Simulation summary

(111) face of bare iridium, ordered monolayer of the phosphonic acid C2H7O3P (R-PO(OH)2 → RPO3H* + ½ H2, R = ethyl) by rev-vdW-DF2 (remark: not checked against measurements; a thicker slab probably binds a little more strongly; a small difference, which magnifies errors) => reaction energy per added molecule (on going from 3.93 to 4.49 per nm², negative if favourable) -0.9 eV, reaction energy per added molecule (on going from 4.49 to 5.24 per nm², negative if favourable) -1.1 eV
bare WC(0001), ending in W, ordered monolayer of the thiol C18H38S (R-SH → RS* + ½ H2, R = octadecyl) by optB88-vdW on rev-vdW-DF2 geometries (remark: not checked against measurements; a small difference, which magnifies errors) => reaction energy per added molecule (on going from 3.90 to 4.55 per nm², negative if favourable) -4.1 eV, reaction energy per added molecule (on going from 4.55 to 5.47 per nm², negative if favourable) -2.8 eV
(110) face of bare tungsten, ordered monolayer of C6H6O (R-OH → RO* + ½ H2, R = phenyl) by rev-vdW-DF2 (remark: not checked against measurements; a small difference, which magnifies errors; at one density or more, a ring has leant over, and binds through its carbons) => reaction energy per added molecule (on going from 3.54 to 4.04 per nm², negative if favourable) -5.0 eV, reaction energy per added molecule (on going from 4.04 to 4.72 per nm², negative if favourable) -1.3 eV
(110) face of bare copper, ordered monolayer of the carboxylic acid C19H38O2 (R-COOH → RCOO* + ½ H2, R = octadecyl) by r2SCAN+rVV10 on rev-vdW-DF2 geometries (remark: not checked against measurements; a thicker slab binds a little more weakly; a small difference, which magnifies errors) => reaction energy per added molecule (on going from 3.72 to 4.46 per nm², negative if favourable) -3.2 eV, reaction energy per added molecule (on going from 4.46 to 5.58 per nm², negative if favourable) -2.5 eV
(0001) face of bare titanium, ordered monolayer of the amine C10H6F17N (R-NH2 → RNH2*, R = 1H,1H,2H,2H-perfluorodecyl) by BEEF-vdW on rev-vdW-DF2 geometries (remark: not checked against measurements; r2SCAN+rVV10's magnetism here may be an artefact; a small difference, which magnifies errors; at one density or more, without spin, though the layer may be magnetic) => reaction energy per added molecule (on going from 2.25 to 2.69 per nm², negative if favourable) -1.8 eV, reaction energy per added molecule (on going from 2.69 to 3.37 per nm², negative if favourable) -2.2 eV
clean (001) surface of monoclinic ZrO2, ordered monolayer of the carboxylic acid C13H26O2 (R-COOH → RCOO* + H*, R = dodecyl, H* on a surface anion) by r2SCAN+rVV10 on rev-vdW-DF2 geometries (remark: not checked against measurements; the surface may rebuild to a lower form; a small difference, which magnifies errors; at one density or more, includes a rearrangement of the surface) => reaction energy per added molecule (on going from 2.48 to 3.73 per nm², negative if favourable) -3.3 eV
bare rutile SnO2(110), ordered monolayer of the alcohol C18H38O (R-OH → RO* + H*, R = octadecyl, H* on a surface anion) by optB88-vdW on rev-vdW-DF2 geometries (remark: not checked against measurements; sensitive to the slab's thickness; a small difference, which magnifies errors) => reaction energy per added molecule (on going from 2.33 to 3.11 per nm², negative if favourable) -3.5 eV
Si(111), with one OH on each top Si atom, ordered monolayer of the aminosilane C12H29NSi (O-H* + R-SiMe2(NMe2) → O-SiMe2R* + HNMe2, R = octyl) by BEEF-vdW on rev-vdW-DF2 geometries (remark: not checked against measurements; a small difference, which magnifies errors; at one density or more, includes a rearrangement of the surface) => reaction energy per added molecule (on going from 2.61 to 3.13 per nm², negative if favourable) 2.0 eV
bare tetragonal SrTiO3(001), TiO2-ended, ordered monolayer of the alcohol C4H10O (R-OH → RO* + H*, R = butyl, H* on a surface anion) by BEEF-vdW on rev-vdW-DF2 geometries (remark: not checked against measurements; a small difference, which magnifies errors; at one density or more, protons moved, so the layer isn't quite the equation's product) => reaction energy per added molecule (on going from 3.30 to 4.95 per nm², negative if favourable) -1.1 eV
bare NiAl(110) surface, ordered monolayer of the sulfonic acid C12H26O3S (R-SO3H → RSO3* + ½ H2, R = dodecyl) by rev-vdW-DF2 (remark: not checked against measurements; a small difference, which magnifies errors) => reaction energy per added molecule (on going from 3.46 to 4.33 per nm², negative if favourable) -2.8 eV
bare θ-TaN(0001), Ta termination, ordered monolayer of the carboxylic acid C13H26O2 (R-COOH → RCOO* + ½ H2, R = dodecyl) by rev-vdW-DF2 (remark: not checked against measurements; the uncoated surface has a lower, rebuilt form; a small difference, which magnifies errors; at one density or more, a carboxylate has bent over, and binds through its carbon too) => reaction energy per added molecule (on going from 3.84 to 4.48 per nm², negative if favourable) -3.4 eV, reaction energy per added molecule (on going from 4.48 to 5.38 per nm², negative if favourable) -2.0 eV
clean (001) surface of monoclinic HfO2, ordered monolayer of the carboxylic acid C13H23F3O2 (R-COOH → RCOO* + H*, R = 12,12,12-trifluorododecyl, H* on a surface anion) by rev-vdW-DF2 (remark: not checked against measurements; the surface may rebuild to a lower form; a small difference, which magnifies errors; at one density or more, includes a rearrangement of the surface) => reaction energy per added molecule (on going from 2.53 to 3.79 per nm², negative if favourable) -3.2 eV
unpassivated (110) face of rutile-structured TiO2, ordered monolayer of the phosphonic acid C7H9O3P (R-PO(OH)2 → RPO3H* + H*, R = benzyl, H* on a surface anion) by r2SCAN+rVV10 on rev-vdW-DF2 geometries (remark: not checked against measurements; sensitive to the slab's thickness; a small difference, which magnifies errors; at one density or more, protons moved, so the layer isn't quite the equation's product) => reaction energy per added molecule (on going from 2.61 to 3.49 per nm², negative if favourable) -2.2 eV
clean (1-102) facet of α-phase Al2O3, ordered monolayer of the alcohol C10H5F17O (R-OH → RO* + H*, R = 1H,1H,2H,2H-perfluorodecyl, H* on a surface anion) by rev-vdW-DF2 (remark: not checked against measurements; a small difference, which magnifies errors) => reaction energy per added molecule (on going from 2.05 to 2.74 per nm², negative if favourable) -1.5 eV, reaction energy per added molecule (on going from 2.74 to 3.08 per nm², negative if favourable) -2.6 eV
bare Mo(110), ordered monolayer of the sulfonic acid C10H5F17O3S (R-SO3H → RSO3* + ½ H2, R = 1H,1H,2H,2H-perfluorodecyl) by BEEF-vdW on rev-vdW-DF2 geometries (remark: not checked against measurements; a small difference, which magnifies errors) => reaction energy per added molecule (on going from 2.38 to 2.86 per nm², negative if favourable) -3.3 eV, reaction energy per added molecule (on going from 2.86 to 3.58 per nm², negative if favourable) -3.5 eV
(110) face of bare tantalum, ordered monolayer of the sulfonic acid C18H38O3S (R-SO3H → RSO3* + ½ H2, R = octadecyl) by BEEF-vdW on rev-vdW-DF2 geometries (remark: not checked against measurements; a small difference, which magnifies errors) => reaction energy per added molecule (on going from 3.72 to 4.35 per nm², negative if favourable) -3.3 eV, reaction energy per added molecule (on going from 4.35 to 5.21 per nm², negative if favourable) -1.6 eV
bare rutile GeO2(110), ordered monolayer of the carboxylic acid C19H38O2 (R-COOH → RCOO* + H*, R = octadecyl, H* on a surface anion) by rev-vdW-DF2 (remark: not checked against measurements; sensitive to the slab's thickness; a small difference, which magnifies errors) => reaction energy per added molecule (on going from 2.80 to 3.74 per nm², negative if favourable) -3.4 eV, reaction energy per added molecule (on going from 3.74 to 4.20 per nm², negative if favourable) -1.2 eV
bare Ru(10-10), ordered monolayer of the phosphonic acid C4H11O3P (R-PO(OH)2 → RPO3H* + ½ H2, R = butyl) by rev-vdW-DF2 (remark: not checked against measurements; a small difference, which magnifies errors) => reaction energy per added molecule (on going from 3.49 to 4.36 per nm², negative if favourable) -2.9 eV
(111) face of bare nickel, ordered monolayer of the carboxylic acid C12H24O3 (R-COOH → RCOO* + ½ H2, R = 11-hydroxyundecyl) by r2SCAN+rVV10 on rev-vdW-DF2 geometries (remark: not checked against measurements; a small difference, which magnifies errors) => reaction energy per added molecule (on going from 3.85 to 4.81 per nm², negative if favourable) -2.0 eV, reaction energy per added molecule (on going from 4.81 to 5.50 per nm², negative if favourable) -2.2 eV
bare Pd(111), ordered monolayer of the carboxylic acid C7H6O2 (R-COOH → RCOO* + ½ H2, R = phenyl) by optB88-vdW on rev-vdW-DF2 geometries (remark: not checked against measurements; r2SCAN+rVV10's magnetism here may be an artefact; a small difference, which magnifies errors) => reaction energy per added molecule (on going from 3.81 to 4.36 per nm², negative if favourable) -1.0 eV
(110) face of bare niobium, ordered monolayer of the carboxylic acid C7H6O2 (R-COOH → RCOO* + ½ H2, R = phenyl) by BEEF-vdW on rev-vdW-DF2 geometries (remark: not checked against measurements; a small difference, which magnifies errors; at one density or more, a carboxylate has bent over, and binds through its carbon too) => reaction energy per added molecule (on going from 3.72 to 4.34 per nm², negative if favourable) -3.0 eV, reaction energy per added molecule (on going from 4.34 to 5.21 per nm², negative if favourable) 1.0 eV
4H-SiC(0001), with one OH on each top Si atom, ordered monolayer of the silanetriol C4H12O3Si (O-H* + R-Si(OH)3 → O-Si(OH)2R* + H2O, R = butyl) by BEEF-vdW on rev-vdW-DF2 geometries (remark: not checked against measurements; on the hexagonally stacked one of this polytype's two terraces; the silanes aren't cross-linked; a small difference, which magnifies errors) => reaction energy per added molecule (on going from 3.49 to 4.07 per nm², negative if favourable) 0.2 eV, reaction energy per added molecule (on going from 4.07 to 4.88 per nm², negative if favourable) 4.1 eV
bare RuAl(110) surface, ordered monolayer of C6H6O (R-OH → RO* + ½ H2, R = phenyl) by rev-vdW-DF2 (remark: not checked against measurements; r2SCAN+rVV10's magnetism here may be an artefact; a small difference, which magnifies errors; at one density or more, a ring has leant over, and binds through its carbons) => reaction energy per added molecule (on going from 3.19 to 3.99 per nm², negative if favourable) -0.6 eV
bare RuO2(110) surface, ordered monolayer of the phosphonic acid C18H39O3P (R-PO(OH)2 → RPO3H* + H*, R = octadecyl, H* on a surface anion) by rev-vdW-DF2 (remark: not checked against measurements; r2SCAN+rVV10's magnetism here may be an artefact; a small difference, which magnifies errors; at one density or more, not every molecule is bonded to the surface; at one density or more, protons moved, so the layer isn't quite the equation's product; at one density or more, without spin, though the layer may be magnetic; at one density or more, a proton has passed between the heads, so the equation gives their average form) => reaction energy per added molecule (on going from 3.40 to 5.10 per nm², negative if favourable) -2.5 eV
bare MgO(100) surface, ordered monolayer of the amine C10H6F17N (R-NH2 → RNH2*, R = 1H,1H,2H,2H-perfluorodecyl) by BEEF-vdW on rev-vdW-DF2 geometries (remark: not checked against measurements; a small difference, which magnifies errors) => reaction energy per added molecule (on going from 2.84 to 3.25 per nm², negative if favourable) -1.0 eV, reaction energy per added molecule (on going from 3.25 to 3.79 per nm², negative if favourable) -1.7 eV
bare AlN(10-10), ordered monolayer of the sulfonic acid C6H6O3S (R-SO3H → RSO3* + H*, R = phenyl, H* on a surface anion) by BEEF-vdW on rev-vdW-DF2 geometries (remark: not checked against measurements; a small difference, which magnifies errors) => reaction energy per added molecule (on going from 2.59 to 3.24 per nm², negative if favourable) -4.8 eV, reaction energy per added molecule (on going from 3.24 to 4.32 per nm², negative if favourable) -2.7 eV
bare GaN(10-10) surface, ordered monolayer of the phosphonic acid C10H6F17O3P (R-PO(OH)2 → RPO3H* + H*, R = 1H,1H,2H,2H-perfluorodecyl, H* on a surface anion) by BEEF-vdW on rev-vdW-DF2 geometries (remark: not checked against measurements; a small difference, which magnifies errors; at one density or more, protons moved, so the layer isn't quite the equation's product) => reaction energy per added molecule (on going from 2.03 to 2.43 per nm², negative if favourable) -5.1 eV, reaction energy per added molecule (on going from 2.43 to 3.04 per nm², negative if favourable) -6.5 eV
(111) face of bare rhodium, ordered monolayer of the carboxylic acid C9H18O2 (R-COOH → RCOO* + ½ H2, R = octyl) by rev-vdW-DF2 (remark: not checked against measurements; a small difference, which magnifies errors) => reaction energy per added molecule (on going from 4.02 to 4.60 per nm², negative if favourable) -1.4 eV, reaction energy per added molecule (on going from 4.60 to 5.36 per nm², negative if favourable) -1.3 eV
uncovered (10-10) surface of hexagonal wurtzite-type ZnO, ordered monolayer of the phosphonic acid C11H25O3P (R-PO(OH)2 → RPO3H* + H*, R = undecyl, H* on a surface anion) by optB88-vdW on rev-vdW-DF2 geometries (remark: not checked against measurements; a small difference, which magnifies errors; at one density or more, protons moved, so the layer isn't quite the equation's product) => reaction energy per added molecule (on going from 2.39 to 2.98 per nm², negative if favourable) -4.5 eV
(111) face of bare aluminum, ordered monolayer of the phosphonic acid C11H25O4P (R-PO(OH)2 → RPO3H* + ½ H2, R = 11-hydroxyundecyl) by optB88-vdW on rev-vdW-DF2 geometries (remark: not checked against measurements; a thicker slab binds a little more weakly; a small difference, which magnifies errors) => reaction energy per added molecule (on going from 3.63 to 4.15 per nm², negative if favourable) -4.1 eV, reaction energy per added molecule (on going from 4.15 to 4.84 per nm², negative if favourable) -3.4 eV
H-passivated Ge(111) surface with one H per top-layer Ge, ordered monolayer of the alkyne C14H26 (Ge-H* + R-C≡CH → Ge-CH=CHR*, R = dodecyl) by optB88-vdW on rev-vdW-DF2 geometries (remark: not checked against measurements; a small difference, which magnifies errors) => reaction energy per added molecule (on going from 3.61 to 4.81 per nm², negative if favourable) -3.6 eV
(0001) face of bare rhenium, ordered monolayer of the amine C6H7N (R-NH2 → RNH2*, R = phenyl) by BEEF-vdW on rev-vdW-DF2 geometries (remark: not checked against measurements; a small difference, which magnifies errors; at one density or more, not every molecule is bonded to the surface) => reaction energy per added molecule (on going from 4.36 to 5.08 per nm², negative if favourable) 1.1 eV